Calculated properties

1. CsTaTe3 (cesium tantalum telluride) in P6_3/mmc, no. 194: r2SCAN+rVV10, from the optical spectrum plasma energy of the free electrons 1.17 eV
2. Br<sub>2</sub>Ca<sub>3</sub>Cu<sub>2</sub>O<sub>4</sub> in I4/mmm: r2SCAN, from the optical spectrum plasma energy of the free electrons 3.01 eV